At the RPBE on r2SCAN geometries level, Os on Nb's site in Nb2N (P-31m) (remark: not checked against measurements) shows a solution energy (against bulk Os and bulk Nb) of 2.56 eV. According to r2SCAN+rVV10 on rescaled r2SCAN geometries, fluorine trapped by the molybdenum vacancy in MoP (P-6m2) (F uptake from HF with H2 evolution, at a site bordered by 2 Mo and 4 P, counting the cost of creating the vacancy by moving one Mo to its elemental phase) (remark: not checked against measurements) has a solution energy (without zero-point energy) of 3.76 eV and a solution energy (with zero-point energy from r2SCAN) of 3.71 eV.